* Si on Mo's site in a stack of monoclinic HfO2(010) between Mo(110) electrodes, electrode termination layer at interface 1, bonded to 10 Mo and 1 O atoms, sheet density 9.4×10¹³/cm²: DFT-r2SCAN (remark: one site in one model) d(Si–Mo), shortest bond of the Si atom 2.510 Å, Bader partial charge of Si -0.59 e